DFT results

crystal; system; method; remark; quadrupole coupling C_Q of ¹¹⁵In [MHz]; field-gradient asymmetry η
amorphous InGaZnO4 cooled from the melt at 3 K/ps; "In atom (bonded to 6 O; 3.88 Å from the defect) at an O vacancy holding two H (charge +2; as one H on metal and a hydroxyl; the missing O was bonded to 2 In and 1 Zn; nearest metals In at 2.1 Å, Zn at 2.1 Å, In at 2.2 Å, Ga at 2.9 Å and Zn at 3.4 Å)"; DFT-r2SCAN; "such values missed their lab check, which had only other elements; a learned potential made the glass"; 206; 0.40